{"formula": "orthorhombic CaSb2Sr2", "sg": "Cmc2_1", "xc": "DFT-PBEsol", "transverse speed of sound in a polycrystal [km/s]": 1.724, "elastic Debye temperature [K]": 173.0}
{"formula": "rhombohedral ordered Ba0.25Sr0.75Si2", "sg": "R32", "xc": "PET-OMAD-S (machine-learned potential)", "transverse speed of sound in a polycrystal [km/s]": 2.907, "elastic Debye temperature [K]": 337.1}
{"formula": "monoclinic Co2IrV3", "sg": "C2/m", "xc": "MACE-MPA-0 (machine-learned potential)", "transverse speed of sound in a polycrystal [km/s]": 2.779, "elastic Debye temperature [K]": 400.1}
{"formula": "hexagonal O6Ti5Zr", "sg": "P-62m", "xc": "DFT-PBEsol", "transverse speed of sound in a polycrystal [km/s]": 4.933, "elastic Debye temperature [K]": 746.8}
{"formula": "orthorhombic IrRh2Zn", "sg": "Cmmm", "xc": "DFT-r2SCAN", "transverse speed of sound in a polycrystal [km/s]": 2.904, "elastic Debye temperature [K]": 403.2}
{"formula": "orthorhombic CsNbS3", "sg": "Amm2", "xc": "DFT-r2SCAN", "remark": "doubtful: it relaxed to a cell whose proportions differ from the given one's by over 8%", "transverse speed of sound in a polycrystal [km/s]": 1.566, "elastic Debye temperature [K]": 167.2}
{"formula": "orthorhombic ordered Ga0.2Al0.8N", "sg": "Imm2", "xc": "DFT-PBEsol", "transverse speed of sound in a polycrystal [km/s]": 5.475, "elastic Debye temperature [K]": 822.9}
{"formula": "Na2Li2Cl3Br", "sg": "P4/mmm", "xc": "BEEF-vdW", "transverse speed of sound in a polycrystal [km/s]": 2.657, "elastic Debye temperature [K]": 315.3}
{"formula": "Mg2ZnCdO4", "sg": "I-4", "xc": "MACE-MPA-0 (machine-learned potential)", "transverse speed of sound in a polycrystal [km/s]": 2.761, "elastic Debye temperature [K]": 389.9}
{"formula": "RbRhF6", "sg": "R-3m", "xc": "DFT-PBEsol", "transverse speed of sound in a polycrystal [km/s]": 1.288, "elastic Debye temperature [K]": 169.1}
{"formula": "tetragonal ordered RhCo2Al0.5Ga2.5", "sg": "I4/mmm", "xc": "DFT-PBEsol", "transverse speed of sound in a polycrystal [km/s]": 3.054, "elastic Debye temperature [K]": 443.1}
{"formula": "Ti3Zn2CuGa6", "sg": "C2/m", "xc": "PET-OMat-S (machine-learned potential)", "transverse speed of sound in a polycrystal [km/s]": 2.957, "elastic Debye temperature [K]": 395.5}